{"compound": "pristine Ir(111) slab", "system": "band of the rock of CH3 bonded to C (the 3rd highest in wavenumber of 3 such; 4 modes per cell) at the reacting site after the step ZnEt2 → ZnEt* + Et*, 1.0 nm² per periodic cell", "method": "rev-vdW-DF2", "remark": "such values missed their lab check in r2SCAN+rVV10; the product may have lower forms", "intensity-weighted band centre (harmonic) [cm⁻¹]": 916}
{"compound": "GaAs", "system": "zinc-on-gallium substitution adjacent to an oxygen-on-arsenic substitution, charge 0, C3v symmetry, local vibrational mode: the highest of 2, 2-fold degenerate", "method": "PBEsol at r2SCAN's lattice", "harmonic vibrational frequency (64-site supercell, single k-point) [cm⁻¹]": 385}
{"compound": "NH2/NH-terminated β-Si3N4(0001) (6.0 NH2 nm⁻², 6.0 NH nm⁻²)", "system": "band of the antisymmetric C-H stretch of CH2 bonded to two C (mixed with the antisymmetric C-H stretch of CH3 bonded to C; one mode per cell) at the reacting site after the step N-H* + Si(nPr)(OMe)3 → N-Si(nPr)(OMe)2* + MeOH, 1.5 nm² per periodic cell", "method": "r2SCAN+rVV10", "remark": "such values missed their lab check in r2SCAN+rVV10; the product may have lower forms", "harmonic normal-mode frequency [cm⁻¹]": 3046, "Morse estimate of the anharmonic vibrational wave number [cm⁻¹]": 2915, "harmonic vibrational frequency upon H-to-D isotopic substitution [cm⁻¹]": 2256}
{"compound": "pristine Ru(0001) slab", "system": "band of the skeletal bend at C bonded to O and W (mixed with the skeletal bend at W bonded to five C and four Ru; the higher in wavenumber of 2 such; 5 modes per cell) at the reacting site after the step W(CO)6 → W(CO)5* + CO*, 1.0 nm² per periodic cell", "method": "PBEsol", "remark": "such values missed their lab check in r2SCAN+rVV10; the product may have lower forms", "intensity-weighted band centre (harmonic) [cm⁻¹]": 498}
{"compound": "HfO2", "space_group": "Pca21", "system": "C on O's site next to F on O's site, charge +1, at a 3-fold site of O, C1 symmetry, local vibrational mode: the only one, an asymmetric Hf-C-Hf stretch", "method": "r2SCAN", "remark": "its lab check passed, but had no case like this; the structure may be metastable in r2SCAN; may lie within the host's longitudinal optical band", "mode frequency (harmonic) [cm⁻¹]": 826, "harmonic vibrational frequency (96-site supercell, single k-point) [cm⁻¹]": 830, "harmonic frequency with ¹³C substituted for ¹²C at the defect C atom [cm⁻¹]": 801}
{"compound": "α-cristobalite SiO2(101) with 4.9 single silanols per nm²", "system": "band of the bend of OH bonded to Hf and Si (mixed with the Si-O stretch of OH bonded to Si; bend of OH bonded to Si; 2 modes per cell) at the reacting site before the step Hf-O-H* + Hf(NMe2)4 → Hf-O-Hf(NMe2)3* + HNMe2 (earlier: HfCl4 binds at O-H and loses Cl as HCl, then H2O replaces the grafted group's Cl with OH, releasing HCl (three times)), 1.6 nm² cell", "method": "r2SCAN+rVV10", "remark": "such values missed their lab check in r2SCAN+rVV10", "intensity-weighted band centre (harmonic) [cm⁻¹]": 1005}
{"compound": "zinc-blende SiGe", "system": "oxygen interstitial adjacent to a phosphorus-on-germanium substitution, an ordered alloy, charge -1, C2v symmetry, local vibrational mode: the 4th highest of 8", "method": "r2SCAN", "mode frequency (harmonic) [cm⁻¹]": 432}
{"compound": "pristine (0001) facet of alpha-Al2O3", "system": "band of the rock of CH3 bonded to Si (mixed with the antisymmetric Si-C stretch of CH3 bonded to Si; the 2nd highest in wavenumber of 4 such; one mode per cell) at the reacting site after the step SiMe3Cl → SiMe3* + Cl*, 1.4 nm² per periodic cell", "method": "r2SCAN+rVV10", "remark": "such values missed their lab check in r2SCAN+rVV10; other bonds also changed, which the equation doesn't show; the product may have lower forms", "harmonic normal-mode frequency [cm⁻¹]": 797}
{"compound": "4H-SiC", "system": "fluorine-on-carbon substitution adjacent to carbon on the silicon site, 4H polytype, charge +2, Cs symmetry, local vibrational mode: the 2nd highest of 3, mostly of atoms other than the defect's C and F, in a phonon gap", "method": "PBEsol at r2SCAN's lattice", "remark": "its lab check passed, but had no case like this", "mode frequency (harmonic) [cm⁻¹]": 674}
{"compound": "rutile GeO2", "system": "hydrogen interstitial adjacent to a silicon-on-germanium substitution, charge +1, Cs symmetry, local vibrational mode: the 4th highest of 4, mostly of atoms other than the defect's H and Si", "method": "r2SCAN", "remark": "its lab check passed, but had no case like this; may lie within the host's longitudinal optical band", "mode frequency (harmonic) [cm⁻¹]": 885, "harmonic LVM frequency ω with ³⁰Si instead of ²⁸Si as the defect Si atom [cm⁻¹]": 883}
{"compound": "GaN", "system": "beryllium interstitial adjacent to a phosphorus-on-nitrogen substitution, charge +2, Cs symmetry, local vibrational mode: the 3rd highest of 6, mostly of atoms other than the defect's Be, in a phonon gap", "method": "PBEsol at r2SCAN's lattice", "remark": "its lab check passed, but had no case like this", "mode frequency (harmonic) [cm⁻¹]": 487}
{"compound": "H-terminated Ge(100)-(2×1) (one H per dimer atom)", "system": "band of the N-C stretch of CH2 bonded to C and N (mixed with the C-C stretch of CH3 bonded to C; the lower in wavenumber of 2 such; one mode per cell) at the reacting site after the step Ge-H* + Hf(NEtMe)4 → Ge-NEtMe* + HfH(NEtMe)3, 1.3 nm² per periodic cell", "method": "PBEsol", "remark": "the product may have lower forms", "harmonic normal-mode frequency [cm⁻¹]": 870}
{"compound": "amorphous InGaZnO4 with a surface OH density of 6.9 nm⁻²", "system": "band of the Mo-O stretch of O bonded to Ga and Mo (mixed with the Ga-O stretch of O bonded to Ga and Mo; bend of OH bonded to two Zn; one mode per cell) at the reacting site before the step O-MoO2Cl* + H2O → O-MoO2(OH)* + HCl (earlier: MoO2Cl2 binds at O-H and loses Cl as HCl), 1.2 nm² per periodic cell", "method": "r2SCAN+rVV10", "remark": "such values missed their lab check in r2SCAN+rVV10; one small patch, and a learned potential made the glass", "harmonic normal-mode frequency [cm⁻¹]": 841, "harmonic vibrational frequency upon H-to-D isotopic substitution [cm⁻¹]": 838}
{"compound": "otherwise H-covered Si(110)", "system": "band of the Ge-Si stretch of SiH2 bonded to Cl and Ge (one mode per cell) at the reacting site before the step SiH2Cl* → SiH* + HCl(g) (at two bonded surface atoms (Ge-SiH2Cl and Ge-H)), 1.3 nm² cell", "method": "PBEsol", "remark": "less sure, as it couples to atoms that were held", "harmonic normal-mode frequency [cm⁻¹]": 329}
{"compound": "rhombohedral LaAlO3", "system": "nitrogen-on-oxygen substitution, charge +3, C1 symmetry, local vibrational mode: the 2nd highest of 3 found about its light atoms", "method": "HSE06 at r2SCAN's lattice", "remark": "its lab check passed, but had no case like this", "mode frequency (harmonic) [cm⁻¹]": 899}
{"compound": "pristine Mo(110) slab", "system": "band of the torsion of CH3 bonded to three Mo (one mode per cell) at the reacting site after the step GaMe3 → GaMe2* + Me*, 1.1 nm² per periodic cell", "method": "rev-vdW-DF2", "remark": "such values missed their lab check in r2SCAN+rVV10; the product may have lower forms", "harmonic normal-mode frequency [cm⁻¹]": 438}